{"compound": "AgHgF5", "space_group": "Immm", "method": "PBEsol", "energy of formation [eV/atom]": -1.16}
{"compound": "EuPdGe3", "space_group": "I4mm", "method": "MACE-MPA-0 (machine-learned potential)", "energy of formation [eV/atom]": -0.59}
{"compound": "In4PAsBiSb", "space_group": "Pm", "method": "r²SCAN", "energy of formation [eV/atom]": -0.22}
{"compound": "TiPo", "space_group": "P63/mmc", "method": "HSE06", "energy of formation [eV/atom]": -0.05}
{"compound": "HfZr2O6", "space_group": "P-3m1", "method": "LAK", "remark": "doubtful: it includes the strain energy of another functional's geometry", "energy of formation [eV/atom]": -3.78}
{"compound": "Zr2S2SeTe", "space_group": "Pm", "method": "r2SCAN+rVV10", "energy of formation [eV/atom]": -1.41}
{"compound": "MgSn2HgSe4", "space_group": "Imma", "system": "Imma chemical order, 46% hetero-pairs", "method": "PET-OMat-S (machine-learned potential)", "energy of formation [eV/atom]": -0.51}
{"compound": "CO2", "space_group": "Pbcn", "method": "r2SCAN+D4", "energy of formation [eV/atom]": -1.39}
{"compound": "RbAsH4", "space_group": "C2", "method": "rev-vdW-DF2", "remark": "doubtful: it includes the strain energy of another functional's geometry", "energy of formation [eV/atom]": 0.10}
{"compound": "Pt5Ni4Ag", "space_group": "P4/mmm", "method": "PBEsol", "energy of formation [eV/atom]": -0.06}
{"compound": "CuBiO2", "space_group": "P21/m", "method": "r²SCAN", "energy of formation [eV/atom]": -1.00}
{"compound": "Nb4Ge3", "space_group": "I4/mmm", "method": "PBEsol", "energy of formation [eV/atom]": -0.35}
{"compound": "HCl3", "space_group": "P21/m", "method": "PET-MAD-S 1.6+D3(BJ) (machine-learned potential)", "energy of formation [eV/atom]": -0.37}
{"compound": "K2Ti2O5", "space_group": "C2/m", "method": "PBEsol", "energy of formation [eV/atom]": -2.71}
{"compound": "TaW2Ga", "space_group": "Ama2", "method": "PBEsol", "energy of formation [eV/atom]": -0.05}
{"compound": "Ca2NiO3F", "space_group": "P4/nmm", "method": "r2SCAN+rVV10", "energy of formation [eV/atom]": -2.69}